crystal & symmetry & case & theory & remark & result \\
\hline
amorphous InGaZnO4 (cooled at 3 K/ps) & - & H atom (neighbours In at 1.90 Å (which has 5 O), Zn at 1.92 Å (4 O); nearest O at 2.67 and 2.79 Å) at interstitial H (charge -1; as H on metal; nearest metals In at 1.9 Å, Zn at 1.9 Å, Zn at 2.5 Å, In at 3.2 Å and In at 3.3 Å) & LAK on r2SCAN geometries & such values missed their lab check, which had only other elements; a learned potential made the glass; usually not the lowest form at this charge; includes a lasting rearrangement of the glass & quadrupole coupling C_Q of ²H 0.047 MHz; field-gradient asymmetry η 0.25 \\
Cl substituting for Co at the coincidence interface of B20 CoSi(001) with Ti-terminated TiN(111) & - & substituting for Co 0.3 Å from the interface plane, one solute atom per 1.15 nm², matched at 6:15 surface cells, rotated by 0°, TiN strained by 1.5% and -2.4% & DFT (r2SCAN) & not checked against measurements; an idealized interface, with no sites tried inside the TiN; the host has moments that may be an artifact; the interface was relaxed in a higher electronic state; the solute relaxes over 1 Å off that site & segregation energy from a substitutional site in bulk CoSi (negative if bound) -3.77 eV \\
PCl₃ on an a-HfO₂ surface with an OH density of 6.7 nm⁻² & - & undissociated, 0.84 molecules/nm² & r2SCAN+rVV10 & one small patch, and a learned potential made the glass & net Bader charge on the adsorbate -0.05 e; vacuum level shift on adsorption 0.24 eV \\
indium zinc oxide (amorphous, 2 In per 1 Zn) & - & O atom (bonded to 2 In and 2 Zn; 3.15 Å from the defect) at interstitial H (charge +1; as a hydroxyl; nearest metals Zn at 2.3 Å, In at 2.6 Å, In at 2.7 Å, In at 2.8 Å and In at 2.8 Å) & LAK on r2SCAN geometries & such values missed their lab check; a learned potential made the glass & quadrupole coupling C_Q of ¹⁷O 1.31 MHz \\
polar orthorhombic (Pca21) ZrO₂ with Y on 6.25% of the cation sites and compensating vacancies on 1.56% of the O sites & - & (001) thin film under -2% epitaxial strain, equal biaxial, one Zr₃₀Y₂O₆₃ SQS supercell, single-domain, Cartesian 1 along the longest lattice vector of the polar cell, 3 along +P with fluorite as the zero of polarization & r2SCAN+rVV10 & not checked against measurements & elastic constant C11 419 GPa; elastic constant C22 379 GPa; elastic constant C33 400 GPa; elastic constant C23 143 GPa; elastic constant C13 137 GPa; elastic constant C12 194 GPa \\
a-Ga₂O₃ & - & Ga atom (bonded to 5 O; 3.43 Å from the defect) at an O vacancy (charge 0; the missing O was bonded to 3 Ga; nearest metals Ga at 1.3 Å, Ga at 1.8 Å, Ga at 1.9 Å, Ga at 3.2 Å and Ga at 3.4 Å) & LAK on r2SCAN geometries & such values missed their lab check; a learned potential made the glass; includes a lasting rearrangement of the glass & quadrupole coupling C_Q of ⁷¹Ga -15.5 MHz \\
gaseous RuCpF(CO)2 & - & - & ωB97X-D3(BJ) & - & dipole moment 5.24 D \\
gold (Au) & Fm-3m, cubic & unsupported (111) film with a thickness of 0.71 nm, made, 3 atomic layers thick, [1-21] transport direction, T = 300 K & PBEsol on rescaled r2SCAN geometries & not checked against measurements & ballistic conductance per width (Fermi level shifted by -0.2 eV) 7.79 G₀/nm; ballistic conductance per width (Fermi level shifted by -0.1 eV) 8.20 G₀/nm; ballistic conductance per width (Fermi level shifted by +0.1 eV) 8.44 G₀/nm; ballistic conductance per width (Fermi level shifted by +0.2 eV) 8.38 G₀/nm \\
Co-doped Σ13 (320)[001] symmetric tilt grain boundary in fcc Cu & - & X_Cu substitutional at the GB, distance to GB plane 1.7 Å, one X atom per 0.69 nm² & DFT (r2SCAN) & this method missed its lab check & segregation energy from a substitutional site in bulk Cu (negative if bound) 0.01 eV \\
ZrNi2Si2 & I4/mmm & r2SCAN structure & DFT (r2SCAN) & - & mean Fermi velocity 5.62 ×10⁵ m/s \\
the product complex of the gas-phase reaction CoCp2 + SiH(NH2)3 → CoHCp + Si(NH2)3(cyclo[CHCHCHCHCH]) & - & doublet; second reactant: a molecular model of a hydride on nitride; surface modeled: silicon nitride & r2SCAN-D4//ωB97X-D3(BJ) & not checked against measurements & enthalpy at 298 K relative to the separated reactants 61.8 kJ/mol \\
the (20-21)[1-210] symmetric tilt grain boundary in AlB2-type TiB2 & - & - & RPBE & not checked against measurements; the cut leaves faces that lie above the crystal's plain ones & work of separation 5.24 J/m² \\
gaseous CF2Br & - & name: bromodifluoromethyl radical & ωB97M-V without VV10//ωB97X-D3(BJ) & not checked against measurements & mean static electronic polarizability 5.67 Å³ \\
diamond cubic elemental silicon & - & indium in an interstitial position (Inᵢ), at the global minimum of its migration energy profile & hybrid DFT (HSE06) & a rival form or path lies close; the same calculation in r2SCAN missed its lab check & lowest principal value of the elastic dipole (positive if it expands the crystal) (charge +1, Fermi level at the valence band top) 9.4 eV; middle principal value of the elastic dipole (positive if it expands the crystal) (charge +1, Fermi level at the valence band top) 9.4 eV; highest principal value of the elastic dipole (positive if it expands the crystal) (charge +1, Fermi level at the valence band top) 19.6 eV \\
subsurface H_i below the stepped Ru(10-15) surface & - & H areal density 1.0 nm⁻², energetically preferred site in the top 2.15 Å of the solid & rev-vdW-DF2 & - & vibrational frequency of H in the fixed host (lowest of three modes) 764 cm⁻¹; vibrational frequency of H in the fixed host (middle of three modes) 817 cm⁻¹; vibrational frequency of H in the fixed host (highest of three modes) 965 cm⁻¹ \\
amorphous In-Ga-Zn oxide (In:Ga:Zn = 1:3:6) & - & Ga atom (bonded to 4 O at 1.82 to 1.87 Å), defect-free, quenched sample 1 & DFT (r2SCAN) & such values missed their lab check; a learned potential made the glass & quadrupole coupling C_Q of ⁷¹Ga 24.0 MHz; field-gradient asymmetry η 0.38 \\